{"formula": "CaPb2Te3", "sg": "Immm, orthorhombic", "xc": "DFT-PBEsol", "directional harmonic mean hole mass ⟨1/mh*⟩⁻¹ [m_0]": 0.154, "Hill-averaged shear modulus GH [GPa]": 24.37, "aggregate Young's modulus Y (VRH) [GPa]": 61.61, "Poisson's ratio νH in the Hill approximation": 0.264, "longitudinal sound velocity vl (polycrystalline) [km/s]": 3.285}
{"formula": "LuAlH6", "sg": "R-3m, rhombohedral", "case": "at a pressure of 8 GPa", "xc": "r2SCAN+D4", "remark": "doubtful", "directional harmonic mean hole mass ⟨1/mh*⟩⁻¹ [m_0]": 0.443}
{"formula": "Sn2SiSe3S", "sg": "Cc, monoclinic", "xc": "GLLB-SC", "directional harmonic mean hole mass ⟨1/mh*⟩⁻¹ [m_0]": 0.805}
{"formula": "V2Se5", "sg": "Pmmn", "xc": "r2SCAN+D3(BJ)", "directional harmonic mean hole mass ⟨1/mh*⟩⁻¹ [m_0]": 0.770, "median optical transition energy [eV]": 2.017}
{"formula": "SrCa5Te6", "sg": "C2/m, monoclinic", "xc": "DFT-PBEsol", "directional harmonic mean hole mass ⟨1/mh*⟩⁻¹ [m_0]": 0.306}
{"formula": "Ba3As2S8", "sg": "P-3m1, trigonal", "case": "ε_biax = -1.5% in the (0001) plane", "xc": "DFT (LDA)", "directional harmonic mean hole mass ⟨1/mh*⟩⁻¹ [m_0]": 0.663}
{"formula": "Mg2Cd2TeSe3", "sg": "Cm", "xc": "DFT-r2SCAN", "remark": "doubtful", "directional harmonic mean hole mass ⟨1/mh*⟩⁻¹ [m_0]": 0.662}
{"formula": "Ge2N2O", "sg": "Cmc21, orthorhombic", "xc": "DFT (LDA)", "directional harmonic mean hole mass ⟨1/mh*⟩⁻¹ [m_0]": 1.508}
{"formula": "In2Ga4Te3S3", "sg": "Cm, monoclinic", "xc": "DFT (LDA)", "remark": "doubtful", "directional harmonic mean hole mass ⟨1/mh*⟩⁻¹ [m_0]": 0.469}
{"formula": "W3MoO12", "sg": "I4mm, tetragonal", "xc": "mTASK", "remark": "doubtful", "directional harmonic mean hole mass ⟨1/mh*⟩⁻¹ [m_0]": 1.522}
{"formula": "C2H8N4O3", "sg": "P21/c, monoclinic", "case": "at a pressure of 2 GPa", "xc": "vdW-DF-C09", "remark": "doubtful", "directional harmonic mean hole mass ⟨1/mh*⟩⁻¹ [m_0]": 3.140}
{"formula": "NaScTi2O6", "sg": "R3", "case": "on the lattice of NaScPb2O6", "xc": "WC", "remark": "doubtful", "directional harmonic mean hole mass ⟨1/mh*⟩⁻¹ [m_0]": 7.702}
{"formula": "BeCdSiO4", "sg": "I-4", "case": "on the lattice of BeCdGeO4", "xc": "PBEsol+D3(BJ)", "remark": "doubtful", "directional harmonic mean hole mass ⟨1/mh*⟩⁻¹ [m_0]": 3.792}
{"formula": "C2H3As", "sg": "Cmc21", "xc": "DFT (LDA)", "directional harmonic mean hole mass ⟨1/mh*⟩⁻¹ [m_0]": 1.499}
{"formula": "C17H15AsO4", "sg": "P1, triclinic", "xc": "r2SCAN+D3(BJ)", "directional harmonic mean hole mass ⟨1/mh*⟩⁻¹ [m_0]": 2.837}
{"formula": "Y4Bi2Se9", "sg": "P-1", "xc": "r2SCAN+D3(BJ)", "directional harmonic mean hole mass ⟨1/mh*⟩⁻¹ [m_0]": 1.041}
{"formula": "CuBSi4N4", "sg": "P-43m", "xc": "DFT-r2SCAN", "remark": "doubtful: the gap is so narrow that the bands may be inverted", "directional harmonic mean hole mass ⟨1/mh*⟩⁻¹ [m_0]": 1.101}
{"formula": "ZrPt2Se5Te", "sg": "Cm, monoclinic", "xc": "r2SCAN+rVV10", "directional harmonic mean hole mass ⟨1/mh*⟩⁻¹ [m_0]": 0.755}
{"formula": "K2PdF3I", "sg": "Amm2, orthorhombic", "xc": "DFT-r2SCAN", "remark": "doubtful", "directional harmonic mean hole mass ⟨1/mh*⟩⁻¹ [m_0]": 0.782}
{"formula": "CaMgO4", "sg": "P-1", "case": "P-1 order with 58% unlike pairs", "xc": "DFT-r2SCAN", "directional harmonic mean hole mass ⟨1/mh*⟩⁻¹ [m_0]": 2.051, "total-energy difference E − E(ordered P21/c) [meV atom⁻¹]": 16.25}
{"formula": "copper aluminium disulphide", "sg": "P42/m, tetragonal", "xc": "WC", "remark": "doubtful: it relaxed to a cell whose proportions differ from the given one's by over 8%", "directional harmonic mean hole mass ⟨1/mh*⟩⁻¹ [m_0]": 0.882, "Hill-averaged shear modulus GH [GPa]": 8.39, "aggregate Young's modulus Y (VRH) [GPa]": 22.17, "elastic modulus C11 [GPa]": 30.58, "elastic modulus C12 [GPa]": 17.66, "measured": "CuAlS2 (I-42d): hole mass = 1.1 m_e (single crystal, heavy holes, topmost valence band V1, from exciton translation mass 1.0-1.3, exciton reflectivity analysis)"}
{"formula": "Zr3HfO8", "sg": "Pmm2, orthorhombic", "case": "+3% shear deformation between [100] and [010]", "xc": "rev-vdW-DF2", "remark": "doubtful", "directional harmonic mean hole mass ⟨1/mh*⟩⁻¹ [m_0]": 1.136}
{"formula": "C6H18SSi2", "sg": "C2/c, monoclinic", "case": "at a pressure of 6 GPa", "xc": "HSE06+D3", "remark": "doubtful", "directional harmonic mean hole mass ⟨1/mh*⟩⁻¹ [m_0]": 2.823}
{"formula": "C6H2Br2N2O", "sg": "P212121, orthorhombic", "case": "at a pressure of 3 GPa", "xc": "rVV10", "remark": "doubtful", "directional harmonic mean hole mass ⟨1/mh*⟩⁻¹ [m_0]": 5.184}
{"formula": "C2I4O2Pt2", "sg": "C2/c, monoclinic", "case": "at a pressure of 4 GPa", "xc": "rVV10", "directional harmonic mean hole mass ⟨1/mh*⟩⁻¹ [m_0]": 1.458}
{"formula": "LaAlF6", "sg": "Fm-3m, cubic", "case": "-2% axial strain in the [110] direction", "xc": "EV93", "remark": "doubtful", "directional harmonic mean hole mass ⟨1/mh*⟩⁻¹ [m_0]": 5.800}
{"formula": "InAlSb2", "sg": "R3m, rhombohedral", "xc": "DFT-PBEsol", "directional harmonic mean hole mass ⟨1/mh*⟩⁻¹ [m_0]": 0.072}
{"formula": "ZrGeO4", "sg": "I41/a", "case": "-1% biaxial strain in the (001) plane", "xc": "TM", "remark": "doubtful", "directional harmonic mean hole mass ⟨1/mh*⟩⁻¹ [m_0]": 1.473}
{"formula": "β-CuCNS", "sg": "R3m, rhombohedral", "xc": "GLLB-SC", "directional harmonic mean hole mass ⟨1/mh*⟩⁻¹ [m_0]": 0.733}
{"formula": "Cd5SeTe4", "sg": "I-4m2, tetragonal", "xc": "DFT-r2SCAN", "directional harmonic mean hole mass ⟨1/mh*⟩⁻¹ [m_0]": 0.221, "Hill-averaged shear modulus GH [GPa]": 14.22, "aggregate Young's modulus Y (VRH) [GPa]": 38.36, "elastic modulus C11 [GPa]": 65.81, "elastic modulus C12 [GPa]": 25.04}
{"formula": "BeHg3S4", "sg": "P-43m, cubic", "case": "ε_biax = +1.2% in the (001) plane", "xc": "DFT-r2SCAN", "remark": "doubtful", "directional harmonic mean hole mass ⟨1/mh*⟩⁻¹ [m_0]": 0.884}
{"formula": "Zn2SeTe", "sg": "Cm, monoclinic", "case": "at the lattice parameters of Mn2SeTe", "xc": "DFT-r2SCAN", "directional harmonic mean hole mass ⟨1/mh*⟩⁻¹ [m_0]": 0.274}